With DFT (r2SCAN), we obtain for an O atom (bonded to 1 Ga and 3 Zn; 2.26 Å from the defect) at an O vacancy holding two H (charge +2; as one H on metal and a hydroxyl; the missing O was bonded to 3 In and 1 Zn; nearest metals In at 2.0 Å, In at 2.3 Å, In at 2.4 Å, Zn at 2.4 Å and Zn at 3.0 Å) in InGaZnO₄ in the amorphous phase (remark: not checked against measurements; a learned potential made the glass; without the cell's charged background, about 0.2 eV higher per unit of positive charge; with the core hole its sign may differ) an initial-state O 1s binding energy relative to the average for oxygen in the defect-free film of 0.59 eV and an initial-state O 1s core-level binding energy shift relative to the same atom in the defect-free structure of 0.25 eV.